Simulation summary

Crystal	Symmetry	Functional	Result
In5Ga2N7	I-4m2, no. 119	PET-OMAD-S (machine-learned potential)	lowest optical phonon at the zone centre (negative if imaginary) 59.71 cm⁻¹
Na3AgAu2F6	C2/m, no. 12	DFT (r2SCAN)	mean electronic relative permittivity 3.487; long-wavelength refractive index (mean over directions) 1.867
Hg5Cu	P4/mmm, no. 123	DFT (r2SCAN)	volume 22.5 Å³ per atom
TaCo5	Cmmm, no. 65	r2SCAN+rVV10	density of states within about 0.4 eV of the Fermi level 0.721 states/eV per atom; spin polarisation near the Fermi level -55.38 %; largest spin moment on one atom 1.734 μB